Simulation summary

Task: estimate the r2SCAN meta-GGA result for an In atom (bonded to 6 O; 3.49 Å from the defect) at an O vacancy (charge +2; the missing O was bonded to 1 Ga and 3 Zn; nearest metals Zn at 2.2 Å, Zn at 2.4 Å, Ga at 2.7 Å, Zn at 2.9 Å and In at 3.5 Å) in amorphous multicomponent oxide with In, Ga and Zn cations in a mole ratio of 1:2:1 (remark: not checked against measurements; a learned potential made the glass; without the cell's charged background, about 0.2 eV higher per unit of positive charge; with the core hole its sign may differ).
Answer: In 1s binding energy shift in the initial-state approximation, relative to the In mean in the pristine film -0.47 eV and initial-state In 1s core-level shift (CLS) from the same atom's binding energy in the pristine structure 0.05 eV

Task: estimate the transition-state theory on optB88-vdW//r²SCAN+rVV10 result for the reaction Ru(dmbd)(CO)3 → Ru(dmbd)(CO)3* (between the inhibitors; Ru(dmbd)(CO)3 = tricarbonyl(2,3-dimethylbutadiene)ruthenium) at a full inhibitor layer of butanal (bound by butanal → C4H7O* + ½ H2; 3.8 per nm²), less one molecule per cell, on bare Ru(0001) surface (in-plane cell area 1.57 nm², pressure of the gas 10 Pa) (remark: not checked against measurements; from a constrained structure, not a true saddle; the inhibitors move aside, over an unknown barrier; the top may be a constrained point on the way into the layer; with estimated vibrations).
Answer: log10 of the net rate per site in s⁻¹ at 150 °C, ignoring competing reactions -7.3, log10 of the net rate per site in s⁻¹ at 250 °C, ignoring competing reactions -6.4 and log10 of the net rate per site in s⁻¹ at 350 °C, ignoring competing reactions -5.8

Q: What does r²SCAN+rVV10//rev-vdW-DF2 give for the surface reaction CH3C(CH3)N(ads) + O(ads) → CH3C(CH2)N(ads) + OH(ads) on Mo(321) (remark: not checked against measurements)?
A: The reaction energy relative to isolated adsorbed species, without coadsorbate interactions is -0.03 eV.

Task: estimate the ωB97X-D3(BJ) result for gaseous Ni(CO)3(py)⁺ (doublet, cation of: tricarbonyl(pyridine)nickel).
Answer: highest Hirshfeld spin density on any one CO ligand 0.03 and Hirshfeld spin population on the pyridine ligand 0.04